First-principles data

[rev-vdW-DF2//r2SCAN+rVV10] clean (100) surface of TiN, reaction benzotriazole → C6H4N3* + H* (by N-H scission, with the H going to the surface's N), supercell area of 1.16 nm² (remark: r2SCAN+rVV10 missed its lab check on barriers): activation barrier (from the adsorbed state) = 0.47 eV, transition-state energy (relative to the separated reactants) = -0.83 eV
[RPBE//r2SCAN+rVV10] H-capped GaP(001)-2×2, reaction InCH3(g) + H* → InH(CH3)* (insertion in a surface bond) at a surface P atom, dimers with one H each, 1.18 nm² simulation cell (remark: not checked against measurements): activation barrier (from the adsorbed state) = 0.30 eV, transition-state energy (relative to the separated reactants) = 0.45 eV, reverse barrier = 0.95 eV, overall barrier (largest rise from any state to a later one) = 0.45 eV
[r2SCAN+rVV10] α-cristobalite SiO2(101) surface with 4.9 OCH3 groups per nm², reaction aniline → C6H6N(CH3)* + H* (in which the surface's O-C bond parts, with what it took from the surface in brackets), supercell area of 1.63 nm² (remark: this method missed its lab check on barriers): activation barrier (from the adsorbed state) = 2.78 eV, transition-state energy (relative to the separated reactants) = 2.15 eV
[ωB97M-V//r2SCAN+rVV10] Si(001)-(2×1):H at an in-plane strain of +1.5%, reaction SiCl2(g) + H* → SiHCl2* (insertion in a surface bond) at a surface Si atom, surface supercell of 2.44 nm² (remark: not checked against measurements): activation barrier (from the adsorbed state) = 0.85 eV, transition-state energy (relative to the separated reactants) = 0.25 eV, reverse barrier = 2.10 eV, overall barrier (largest rise from any state to a later one) = 0.85 eV
[r2SCAN+rVV10] otherwise clean Si0.5Ge0.5(001)-2×1, strained to the lattice of Si (−2.0%), reaction SiH2* → SiH* + H* (decomposition of an adsorbed fragment; the group's H moves to a surface Ge atom that is bonded to its site) bridging neighbouring atoms of two dimers in one row (Si and Si), 2.36 nm² cell (remark: this method missed its lab check on barriers; one random arrangement of the alloy; the reference surface relaxed to a lower form): activation barrier = 1.15 eV, reverse barrier = 0.65 eV
[HSE06-D3(BJ)//r2SCAN+rVV10] β-Si3N4(0001) with 6.0 OH/nm² and 6.0 NH/nm², reaction Ru(chd)(CO)3 → Ru(chd)(CO)2* + CO (Ru(chd)(CO)3 = tricarbonyl(1,3-cyclohexadiene)ruthenium), supercell area of 1.50 nm² (remark: r2SCAN+rVV10 missed its lab check on barriers; the slab has a lower form): activation barrier (from the adsorbed state) = 1.56 eV, transition-state energy (relative to the separated reactants) = 0.89 eV
[rev-vdW-DF2//r2SCAN+rVV10] hydroxylated monoclinic HfO2(-111) with 2.3 terminal and 2.3 bridging OH/nm², reaction O-H* + Hf(OMe)4 → O-Hf(OMe)3* + MeOH (first ligand exchange), surface supercell of 1.31 nm² (remark: r2SCAN+rVV10 missed its lab check on barriers; a higher saddle may lie on the way): activation barrier (from the adsorbed state) = 0.76 eV, transition-state energy (relative to the separated reactants) = -2.76 eV, reverse barrier (from the adsorbed products) = 0.21 eV, overall barrier (largest rise from any state to a later one, desorption included) = 1.42 eV
[HSE06-D3(BJ)//r2SCAN+rVV10] clean GaAs (111)B substrate with the (2×2) surface structure, reaction Al(CH3)3(g) → Al(CH3)2* + CH3* (dissociative adsorption) at two atoms of one trimer (bare As and bare As), surface supercell of 1.66 nm² (remark: r2SCAN+rVV10 missed its lab check on barriers): activation barrier (from the adsorbed state) = 1.45 eV, transition-state energy (relative to the separated reactants) = 0.65 eV, reverse barrier = 1.86 eV, overall barrier (largest rise from any state to a later one) = 1.45 eV
[r2SCAN+rVV10] organosilicate glass (SiCOH) with CH2 as a quarter of its bridges (modelled as Si32C16O48H32), reaction Si-C + HCl → Si-Cl + H-C of one molecule with one Si-C bond, at the bond with the lowest transition state found (remark: barely checked against measurements; the glass is a bond-switching model; probably about 0.2 eV too low, to judge by coupled cluster on molecules): activation barrier (from the molecule's lowest state beside the bond) = 1.39 eV
[RPBE//r2SCAN+rVV10] Cl-covered Si(001)-2×1, with one C atom just under the site, reaction SiCl2(g) + Cl* → SiCl3* (insertion in a surface bond) at a surface Si atom, 2.36 nm² cell (remark: not checked against measurements): activation barrier (from the adsorbed state) = 0.85 eV, transition-state energy (relative to the separated reactants) = 1.02 eV, reverse barrier = 1.05 eV, overall barrier (largest rise from any state to a later one) = 1.16 eV
[ωB97M-V//r2SCAN+rVV10] pristine α-MoO3(010), ligand transfer O* + COF2 → O-COF* + F*, which hands F to a top Mo atom (originally bonded to 6 O), cell area 1.29 nm² (remark: not checked against measurements; the slab may be too thin): activation barrier (from the adsorbed state) = 1.86 eV, transition-state energy (relative to the separated reactants) = 1.58 eV, reverse barrier = 1.18 eV, overall barrier (largest rise from any state to a later one) = 1.86 eV